{"compound": "GaAl2As3", "space_group": "#20", "method": "PBEsol", "remark": "doubtful", "me* [mₑ]": 0.14}
{"compound": "MgHgO2", "space_group": "R-3m", "method": "PBEsol", "me* [mₑ]": 0.42}
{"compound": "RbKCa2As2", "space_group": "#99", "method": "HSE06", "me* [mₑ]": 0.24}
{"compound": "GeHfO4", "space_group": "P21/c", "method": "PBEsol", "me* [mₑ]": 0.42}
{"compound": "Cs2BaSrF6", "space_group": "#225", "method": "AM05", "me* [mₑ]": 0.48}
{"compound": "Ca2ScNbO6", "space_group": "#225", "method": "r2SCAN", "me* [mₑ]": 0.61}
{"compound": "Zr3TiN4O2", "space_group": "#8", "method": "r2SCAN", "remark": "doubtful", "me* [mₑ]": 1.07}
{"compound": "LiGaSbH", "space_group": "#156", "method": "r2SCAN", "me* [mₑ]": 0.27}
{"compound": "Ca3MoO6", "space_group": "#12", "method": "PBEsol", "me* [mₑ]": 1.13}
{"compound": "SrAs2Sc2O7", "space_group": "R32", "method": "PBEsol", "remark": "doubtful", "me* [mₑ]": 5.68}
{"compound": "GaB2P3", "space_group": "P3m1", "method": "SCAN", "remark": "doubtful: the gap is so narrow that the bands may be inverted", "me* [mₑ]": 0.33}
{"compound": "GaAl4P5", "space_group": "#82", "method": "LDA", "remark": "doubtful", "me* [mₑ]": 0.33}
{"compound": "Ca2CdSO6", "space_group": "#148", "method": "PBEsol", "me* [mₑ]": 0.51}
{"compound": "ZnSiN2", "space_group": "#166", "method": "mBJ", "me* [mₑ]": 0.46}
{"compound": "MgIn2S4", "space_group": "#121", "method": "r²SCAN+D3(BJ)", "me* [mₑ]": 0.23}
{"compound": "RbBaHgBi", "space_group": "#216", "method": "MN15-L", "me* [mₑ]": 0.19}
{"compound": "Al4P3N", "space_group": "#215", "method": "LAK", "remark": "doubtful", "me* [mₑ]": 0.30}
{"compound": "HfZr2N4", "space_group": "#8", "method": "LDA", "me* [mₑ]": 0.68}
{"compound": "LiAg2NbSe2S2", "space_group": "#3", "method": "r2SCAN", "remark": "doubtful", "me* [mₑ]": 1.23}
{"compound": "SrCaSc4O8", "space_group": "#216", "method": "r²SCAN+D3(BJ)", "me* [mₑ]": 0.88}
{"compound": "NaAlP2Se3S3", "space_group": "#1", "method": "r²SCAN+D3(BJ)", "me* [mₑ]": 0.45}
{"compound": "LiFeZrSnO6", "space_group": "#146", "method": "PBEsol+SOC", "remark": "not the ground state; doubtful", "me* [mₑ]": 2.94}
{"compound": "MgCu2HfTe4", "space_group": "I-42m", "method": "r2SCAN", "me* [mₑ]": 0.45}
{"compound": "InAl2As3", "space_group": "#44", "method": "GLLB-SC", "me* [mₑ]": 0.10}
{"compound": "CaMg2N2O8", "space_group": "#147", "method": "HSE06", "me* [mₑ]": 0.57}
{"compound": "InGaAlP3", "space_group": "P63mc", "method": "PBEsol", "remark": "doubtful", "me* [mₑ]": 0.13}
{"compound": "Cd2AsAt", "space_group": "I-42d", "method": "r2SCAN", "me* [mₑ]": 0.07}
{"compound": "SrCaMgAs2", "space_group": "Cmc21", "method": "HSE06", "me* [mₑ]": 0.32}
{"compound": "Zn4CdS5", "space_group": "#119", "method": "PBEsol", "me* [mₑ]": 0.16}
{"compound": "GaB2AlN3As", "space_group": "#6", "method": "r2SCAN", "me* [mₑ]": 0.28}
{"compound": "CsLiPbF6", "space_group": "#149", "method": "r2SCAN", "me* [mₑ]": 1.17}
{"compound": "Mo4Se5STe2", "space_group": "P1", "method": "HSE06+D3(BJ)", "me* [mₑ]": 0.46}